| Formula | Space group | Case | Theory | Result |
|---|---|---|---|---|
| Mg4GeS5 | I4 | - | PBEsol | ρ_calc 3.069 g/cm³; mean nearest-neighbor separation 2.582 Å; length of lattice vector a 8.258 Å; c-axis lattice parameter 5.239 Å; mean bond length between the Mg site and its 6 nearest neighbours 2.607 Å |
| RhSbSe | P213 | at 10 GPa | HSE06 | calculated smallest direct gap 1.626 eV |